Formula; Space group; Case; Functional; Remark; Result
AlLu; Pm-3m; uniaxial ε_[001] = +1.6%, ε⊥ = 0; SevenNet-l3i5 (machine-learned potential); -; "energy difference ΔE with respect to the unstrained lattice 1.218 meV atom⁻¹; uniaxial stress σ (positive in tension) 1.103 GPa"
SnPb4S3Se2; Imm2; (100) biaxial strain, ε = -3%; PBEsol; -; "energy difference ΔE with respect to the unstrained lattice 16.89 meV atom⁻¹; mean in-plane stress σ∥ (positive = tensile) -3.561 GPa"
In2Zn2CdO6; R3m; (11-20) biaxial strain, ε = +1.5%; SevenNet-0 (machine-learned potential); -; "energy difference ΔE with respect to the unstrained lattice 3.067 meV atom⁻¹; mean in-plane stress σ∥ (positive = tensile) 2.341 GPa"
ZrGeO4; I41/a; (100) biaxial strain, ε = -1.6%; r2SCAN; -; "energy difference ΔE with respect to the unstrained lattice 6.688 meV atom⁻¹; mean in-plane stress σ∥ (positive = tensile) -6.532 GPa"
ordered PtI0.5Br1.5; P1; (001) biaxial strain, ε = -1%; PET-MAD-S 1.6 (machine-learned potential); -; "energy difference ΔE with respect to the unstrained lattice 0.335 meV atom⁻¹; mean in-plane stress σ∥ (positive = tensile) -0.176 GPa"
Si3Ge2Sn; I-4m2; under uniaxial strain of -1.2% in the [001] direction; r²SCAN+rVV10; -; "energy difference ΔE with respect to the unstrained lattice 1.158 meV atom⁻¹; uniaxial stress σ (positive in tension) -1.123 GPa"
RhLiRbCsBr6; P3m1; (11-20) biaxial strain, ε = +3%; PBEsol; -; "energy difference ΔE with respect to the unstrained lattice 3.894 meV atom⁻¹; mean in-plane stress σ∥ (positive = tensile) 0.644 GPa"
Zn3Mg3S2Te3Se; Cm; uniaxial ε_[010] = +2%, ε⊥ = 0; r2SCAN; -; "energy difference ΔE with respect to the unstrained lattice 2.759 meV atom⁻¹; uniaxial stress σ (positive in tension) 1.643 GPa"
Au2SbAsS4; P1; -3% biaxial strain in the (010) plane, other dimensions held; PBEsol; -; "energy difference ΔE with respect to the unstrained lattice 7.518 meV atom⁻¹; mean in-plane stress σ∥ (positive = tensile) -1.785 GPa"
Pt10RhIr; C2/m; (001) biaxial strain, ε = +3%; HSE12; doubtful; energy difference ΔE with respect to the unstrained lattice 14.28 meV atom⁻¹
ordered Sn0.5Ge0.5Se2; C2/m; biaxially strained by +1.5% in the (100) plane, cell otherwise fixed; rVV10; -; "energy difference ΔE with respect to the unstrained lattice 4.343 meV atom⁻¹; mean in-plane stress σ∥ (positive = tensile) 1.778 GPa"
RhLiNa2Cl6; R3; under uniaxial strain of +1.6% in the [0001] direction; PBEsol; -; "energy difference ΔE with respect to the unstrained lattice 0.357 meV atom⁻¹; uniaxial stress σ (positive in tension) 0.302 GPa"
Cd2KCsSPo2; Cm; (001) biaxial strain, ε = +1.2%; r²SCAN+rVV10; -; "energy difference ΔE with respect to the unstrained lattice 1.089 meV atom⁻¹; mean in-plane stress σ∥ (positive = tensile) 0.388 GPa"
B2PAs; Pmc21; +1.2% biaxial strain in the (001) plane; GFN1-xTB (tight binding); -; "energy difference ΔE with respect to the unstrained lattice 4.570 meV atom⁻¹; mean in-plane stress σ∥ (positive = tensile) 4.747 GPa"
In4HgSb4S; R3m; uniaxial ε_[1-100] = +2%, ε⊥ = 0; PBEsol; -; "energy difference ΔE with respect to the unstrained lattice 2.725 meV atom⁻¹; uniaxial stress σ (positive in tension) 1.308 GPa"
SrBaK2I6; R3; (0001) biaxial strain, ε = -0.5%; PBEsol; -; "energy difference ΔE with respect to the unstrained lattice 0.117 meV atom⁻¹; mean in-plane stress σ∥ (positive = tensile) -0.077 GPa"
PbZrBa2O6; Fm-3m; under uniaxial strain of -0.5% in the [111] direction; WC; -; "energy difference ΔE with respect to the unstrained lattice 0.230 meV atom⁻¹; uniaxial stress σ (positive in tension) -0.955 GPa"
Ag2B2SeTe3; C2; (001) biaxial strain, ε = +3%; r2SCAN; -; "energy difference ΔE with respect to the unstrained lattice 10.60 meV atom⁻¹; mean in-plane stress σ∥ (positive = tensile) 2.468 GPa"
Hf2SnSSe5; P3m1; +2.4% uniaxial strain along [11-20]; rVV10; -; "energy difference ΔE with respect to the unstrained lattice 4.467 meV atom⁻¹; uniaxial stress σ (positive in tension) 2.272 GPa"
BeMgGe2P4; I-4; (001) biaxial strain, ε = -3.6%; vdW-DF3-opt2; -; "energy difference ΔE with respect to the unstrained lattice 20.50 meV atom⁻¹; mean in-plane stress σ∥ (positive = tensile) -4.836 GPa"
TiGeO4; Cmmm; under uniaxial strain of -1.5% in the [001] direction; PET-MAD-S 1.6 (machine-learned potential); -; "energy difference ΔE with respect to the unstrained lattice 3.045 meV atom⁻¹; uniaxial stress σ (positive in tension) -6.591 GPa"
cinnabar (HgS); P3221; +1.5% shear strain between [0001] and [1-100]; LDA; -; "energy difference ΔE with respect to the unstrained lattice 0.495 meV atom⁻¹; shear stress component 0.505 GPa"
CdCu2SiSe4; Pmn21; under uniaxial strain of -1% in the [100] direction; PET-OMat-S (machine-learned potential); -; "energy difference ΔE with respect to the unstrained lattice 0.454 meV atom⁻¹; uniaxial stress σ (positive in tension) -0.636 GPa"
ScGaN2; P2/m; -2.4% biaxial strain in the (100) plane; PET-OMAD-S (machine-learned potential); -; "energy difference ΔE with respect to the unstrained lattice 17.45 meV atom⁻¹; mean in-plane stress σ∥ (positive = tensile) -11.66 GPa"